First-principles data

ordered AgGa₁.₅Al₁.₅ (R32, rhombohedral) was studied in LDA, where its density of states within about 0.2 eV of the Fermi level equals 0.329 states/eV per atom.

ordered In₀.₈Al₀.₂P (Imm2, orthorhombic) was studied in PET-OMAD-S (machine-learned potential), where its bulk modulus equals 68 GPa.

KBaSeCl (P4/mmm) was studied in r2SCAN, where its lattice constant a equals 4.607 Å, its lattice constant c equals 6.498 Å, its density equals 3.502 g/cm³ and its mean distance to the nearest neighbour equals 3.249 Å.

TaRhCo (P6₃/mmc, hexagonal) was studied in PBEsol, where its volume equals 13 Å³/atom.